First-principles data

PBEsol gives La2TiRuO6 (P4/mmm) (remark: without LO-TO splitting) an ω$_{max}$(Γ) of 780 cm-1.
r2SCAN predicts that orthorhombic Rb$_{2}$Li$_{3}$FeO$_{4}$ (Ibam) has a magnetic moment per atom of 0.5 Bohr magnetons per atom.
PBEsol gives trigonal La$_{5}$AlO$_{9}$ (P3m1) an electron effective mass m* of 0.84 m_0.
SevenNet-l3i5 (machine-learned potential) gives rhombohedral AlNbCSi (R3m) (remark: doubtful: it relaxed to a cell whose proportions differ from the given one's by over 8%) a bulk modulus of 175 GPa.
PBE+D3 gives rhombohedral ZnSnN$_{2}$ (R3m) (remark: without LO-TO splitting) an ω$_{max}$(Γ) of 581 cm-1.
PET-OMat-S (machine-learned potential) gives tetragonal PtNi$_{6}$Al (P4/mmm) an E$_{form}$ of -0.2 eV/atom.
LDA predicts that LaOBiTe2 (P4/nmm) has a mean atomic volume of 28 Å³/atom.
PBE predicts that BaLaSn2O6 (R32) has a crystallographic density D$_{x}$ of 6.685 g cm⁻³, an average nearest-neighbour interatomic distance of 2.237 angstrom, a lattice parameter a of 6.002 angstrom, a c lattice constant of 14.56 angstrom and an average Ba-site bond length (3 nearest neighbors) of 2.672 angstrom.
revPBE predicts that LuGa2AlO6 (Cm) (remark: doubtful) has a hole conductivity effective mass (directional harmonic mean) of 2.934 m_0.
r2SCAN gives trigonal Ti$_{2}$Si$_{3}$C$_{5}$ (P3m1) (+1% [0001] uniaxial strain) (remark: doubtful: it includes the strain energy of another functional's geometry) a ΔE vs. the undeformed cell of 0.365 meV per atom.
PBE gives hexagonal CsTiBr$_{3}$ (P6$_{3}$/mmc) (+3% [1$\bar{1}$00] uniaxial strain) a N(E) within ~0.2 eV of E$_{F}$ of 0.717 states/eV per atom, a spin polarisation near the Fermi level of 82.50 %, a largest atomic spin magnetic moment of 1.151 Bohr magnetons, a ΔE vs. the undeformed cell of 1.064 meV per atom and a uniaxial stress σ (positive in tension) of 0.434 GPa.
PBE gives Sc2InAl2N5 (C2/m) (+1% biaxial strain in the (010) plane) an electron effective mass m* of 0.55 m_0.
PBEsol+U predicts that orthorhombic KLaTi$_{2}$O$_{6}$ (Amm2) ((001) biaxial strain, ε = +1%) has a mean atomic volume of 12 Å³/atom.
r2SCAN predicts that monoclinic Mg$_{2}$Cd$_{2}$CaZnO$_{6}$ (Cm) (remark: without LO-TO splitting) has an ω$_{max}$(Γ) of 593 cm-1.
MACE-MPA-0 (machine-learned potential) predicts that CsTlCl3 (Fm-3m) has a mean atomic volume of 36 Å³/atom.
r2SCAN predicts that rhombohedral LaYAl$_{2}$O$_{6}$ (R32) (+2.4% [11$\bar{2}$0] uniaxial strain) (remark: doubtful: the cells may differ in a second way, such as a distortion that only some of them made, so their differences needn't come from the stated change) has an electron effective mass m* of 1.03 m_0.
PBE+U gives orthorhombic Cd$_{4}$V$_{2}$O$_{7}$ (Cmce) an E$_{form}$ of -1.7 eV/atom.
PBE predicts that BaSr2Sn3O6 (C2) (-3.6% biaxial strain in the (001) plane) has a calculated E$_{g}$ (direct) of 0.241 eV.
PBE+D3(BJ) gives trigonal Pt$_{3}$S$_{2}$Se$_{4}$ (P$\bar{3}$m1) (+0.75% [11$\bar{2}$0] uniaxial strain) a ΔE vs. the undeformed cell of 0.487 meV per atom and a uniaxial stress σ (positive in tension) of 1.075 GPa.
PET-OMat-S (machine-learned potential) gives tetragonal La$_{2}$YAlO$_{6}$ (P4/mmm) a lowest optical phonon frequency at Γ (imaginary shown as negative) of -264.8 cm-1.
r²SCAN+D4 gives AlB3N4 (P3m1) (+2% biaxial strain in the (11-20) plane, other dimensions held) a calculated E$_{g}$ (direct) of 5.165 eV.
LDA gives monoclinic ZrCl$_{4}$ (P2/c) (-3% [010] uniaxial strain) (remark: doubtful) an electron effective mass m* of 3.11 m_0.
LDA gives Ni3Sn2Sb2 (C2/m) (remark: doubtful: it includes the strain energy of another functional's geometry) an E$_{form}$ of -0.2 eV/atom.
PBEsol gives monoclinic HfTi$_{3}$Se$_{8}$ (Cm) an average Se-site bond length (3 nearest neighbors) of 2.555 angstrom.